- PbTcI6 [No. 12]: r2SCAN + spin-orbit coupling orbital magnetic moment of technetium with spins along [0.06 0 1] 0.129 μ_B, orbital moment μ_L of Tc for b-axis magnetisation 0.085 μ_B
- Tm(OH)2Cl [Pnma], at 300 K: r2SCAN+rVV10 lattice thermal conductivity κ_L of an individual 100 nm crystallite along the a axis 1.2 W/(m·K)
- a-Ti0.8Ga0.2O1.63N0.18/GaN: r2SCAN with hybrid band edges (remark: a learned potential made the glass; this method missed its lab check) valence band discontinuity ΔE_v (positive if higher in GaN) 0.509 eV
- La3(BO3)S3 [No. 2]: r2SCAN + spin-orbit coupling intrinsic thermopower along the most conductive direction at 900 K -597 μV K⁻¹, S (undoped, second-best conducting axis, 900 K) -998 μV K⁻¹, S (undoped, third-best conducting axis, 900 K) 1145 μV K⁻¹
- BaPdAuIn2 [P4/nmm]: DFT (r2SCAN) Au-site V_zz -3.58 ×10²¹ V/m², EFG asymmetry parameter η at the Au site 0.00, abs(C_Q) for Au 47.3 MHz, highest-frequency Au NQR line 23.7 MHz
- Sc4Co2Pd [No. 166]: r2SCAN + spin-orbit coupling magneto-crystalline anisotropy energy density K_MCA 0.016 MJ/m³, magnetocrystalline energy 0.0060 meV per magnetic atom
- Ba2Pt3AuZn4 [No. 115]: DFT (r2SCAN) abs(C_Q) for Au 379 MHz, highest-frequency Au NQR line 189 MHz
- YPt3Zn2 [P6/mmm]: DFT (r2SCAN) Pt-site V_zz -23.2 ×10²¹ V/m², EFG asymmetry parameter η at the Pt site 0.55
- chalcopyrite GaAlAs2 [I-42d], interstitial Al, in the growth that favours it most: r2SCAN with HSE06 band edges (remark: further charges may be stable) E_form (E_F at midgap) 2.63 eV
- La8CoRh2Pt [No. 10]: DFT (r2SCAN) Pt-site V_zz 28.1 ×10²¹ V/m², EFG asymmetry parameter η at the Pt site 0.81
- ZnIn2SnP4 [No. 121], iron at the tin position: hybrid DFT (HSE06) (-1/-2) CTL above the VBM 1.07 eV, (-1/-2) CTL below the CBM 0.39 eV
- Cu2HgF8 [P4/mcc]: DFT (r2SCAN) abs(C_Q) for Hg 0.866 MHz, highest-frequency Hg NQR line 0.433 MHz
- Gd3NbO7 (100) [Cmcm]/GeTe (110) [Fm-3m] stack: r2SCAN+rVV10 with HSE06 band edges (remark: 4f levels left out) valence band discontinuity ΔE_v (positive if higher in Gd3NbO7) -3.10 eV, conduction band discontinuity ΔE_c (positive if higher in Gd3NbO7) 0.89 eV
- CaY3Mg6 [P21/m]: DFT (r2SCAN) Curie temperature 49 K
- alpha-SeO2, electron transport: HSE06 + spin-orbit coupling thermoelectric power (TEP) at 600 K with doping of 1e+18 per cubic centimetre -657 μV K⁻¹, thermoelectric power (TEP) at 600 K with doping of 1e+19 per cubic centimetre -460 μV K⁻¹, thermoelectric power (TEP) at 600 K with doping of 1e+20 per cubic centimetre -268 μV K⁻¹, thermoelectric power (TEP) at 600 K with doping of 1e+21 per cubic centimetre -110 μV K⁻¹
- Ba6Ge2N [P21/c]: DFT (r2SCAN) formation energy relative to the convex hull 0.0 meV per atom, cohesive energy 3.38 eV atom⁻¹, ρ_calc 4.80 g/cm³
- Ag4AuBr5 [No. 160]: r2SCAN+rVV10 Au-site V_zz 12.2 ×10²¹ V/m², EFG asymmetry parameter η at the Au site 0.00, abs(C_Q) for Au 162 MHz, highest-frequency Au NQR line 80.8 MHz
- Sr3GeO5 [No. 130], interstitial germanium: r2SCAN with HSE06 band edges (remark: further charges may be stable) ΔE_b (classical, nonradiative hole capture, q = 0) 0.27 eV
- UTiF6 [No. 71]: r2SCAN+U shifted to the HSE06 gap RI at 589 nm 0.33
- Zn2WO4 [No. 15], interstitial tungsten, under the most favorable growth conditions for the defect: r2SCAN with HSE06 band edges (remark: further charges may be stable) ΔE_f(q = +4) with the Fermi energy at the VBM 2.34 eV
- Li4RhSnO6 [No. 5]: r2SCAN shifted to the HSE06 gap absorption coefficient at 589 nm from direct transitions 23 per μm
- Fe4Ni15Rh [No. 123]: r2SCAN + spin-orbit coupling magneto-crystalline anisotropy energy density K_MCA -1.17 MJ/m³, magnetocrystalline energy -0.084 meV per magnetic atom
- AuICl4 [No. 15]: r2SCAN+rVV10 Au-site V_zz -3.72 ×10²¹ V/m², EFG asymmetry parameter η at the Au site 0.16, abs(C_Q) for Au 49.2 MHz, highest-frequency Au NQR line 24.7 MHz
- ZrFeAl [Imma]: r2SCAN + spin-orbit coupling magneto-crystalline anisotropy energy density K_MCA 0.23 MJ/m³, magnetocrystalline energy 0.070 meV per magnetic atom, anisotropy field B_a 1.7 T, κ (magnetic hardness) 1.61, theoretical maximum energy product 22 kJ/m³